At the r2SCAN level, triclinic Na4Sb2O5 (P1) shows a modulus of elasticity in shear of 15 GPa and a tensile modulus of 39 GPa.
According to r2SCAN, orthorhombic Ag3Po (Pmmn) has a modulus of elasticity in shear of 14 GPa and a tensile modulus of 38 GPa.
According to r2SCAN, hexagonal SnCoZr (P-62m) has a modulus of elasticity in shear of 78 GPa and a tensile modulus of 196 GPa.
According to r2SCAN+rVV10, orthorhombic B2AsP (Cmmm) has a modulus of elasticity in shear of 119 GPa and a tensile modulus of 279 GPa.
According to r2SCAN+rVV10, MgHg2Se3 (Imm2) has a modulus of elasticity in shear of 14 GPa and a tensile modulus of 38 GPa.
At the r2SCAN level, monoclinic Ir3YB (Pc) shows a modulus of elasticity in shear of 95 GPa and a tensile modulus of 251 GPa.
According to r2SCAN, orthorhombic SnPd4Sb3 (Imm2) has a modulus of elasticity in shear of 35 GPa and a tensile modulus of 95 GPa.
According to r2SCAN+rVV10, HgZnSe2 (I-42d) has a modulus of elasticity in shear of 20 GPa and a tensile modulus of 54 GPa.
According to r2SCAN+rVV10, trigonal Ge3SbTe5 (P3m1) has a modulus of elasticity in shear of 14 GPa and a tensile modulus of 36 GPa.
According to r2SCAN, monoclinic RhCoGe2 (P21) has a modulus of elasticity in shear of 68 GPa and a tensile modulus of 176 GPa.
According to r2SCAN, monoclinic Pd2NiTe2 (C2) has a modulus of elasticity in shear of 34 GPa and a tensile modulus of 90 GPa.
According to r2SCAN, tetragonal Al2ZnTa (P4/mmm) has a modulus of elasticity in shear of 48.1 GPa and a tensile modulus of 129 GPa.
At the r2SCAN+rVV10 level, tetragonal BiBa2RbO (P4/mmm) shows a modulus of elasticity in shear of 25 GPa and a tensile modulus of 62 GPa.
According to r2SCAN+U, Tl2Mo3O12 (R-3) has a modulus of elasticity in shear of 9 GPa and a tensile modulus of 24 GPa.
At the r2SCAN level, trigonal AuTaTiN (P-3m1) shows a modulus of elasticity in shear of 66 GPa and a tensile modulus of 179 GPa.
At the r2SCAN+U level, orthorhombic RhNi15Mg8O24 (Cmm2) shows a modulus of elasticity in shear of 111 GPa and a tensile modulus of 280 GPa.
According to r2SCAN+rVV10, orthorhombic SnCs2Te3 (Cmce) has a modulus of elasticity in shear of 7 GPa and a tensile modulus of 18 GPa.
According to r2SCAN, trigonal Al2BeO4 (P-3m1) has a modulus of elasticity in shear of 152 GPa and a tensile modulus of 372 GPa. Experimentally, Al2BeO4 (chrysoberyl, Pnma) has a shear modulus of 160 GPa (single crystal, 298 K, isotropic average). Experimentally, Al2BeO4 (alexandrite, Pnma) has a Young's modulus of 451 GPa.
At the r2SCAN level, orthorhombic SnAl2BeN4 (Pmn21) shows a modulus of elasticity in shear of 116 GPa and a tensile modulus of 288 GPa.
At the r2SCAN+rVV10 level, Mg6TiSe8 (Fm-3m) shows a modulus of elasticity in shear of 39 GPa and a tensile modulus of 96 GPa.
According to r2SCAN, LiTaTeO6 (P-31c) has a modulus of elasticity in shear of 26 GPa and a tensile modulus of 69 GPa.
At the r2SCAN level, Mg2Zn2TeS3 (P-4m2) shows a modulus of elasticity in shear of 25 GPa and a tensile modulus of 66 GPa.
According to r2SCAN, monoclinic WZr4C5 (C2/m) has a modulus of elasticity in shear of 191 GPa and a tensile modulus of 460 GPa.
At the r2SCAN level, tetragonal KCs2 (P42/mnm) shows a modulus of elasticity in shear of 1 GPa and a tensile modulus of 3 GPa.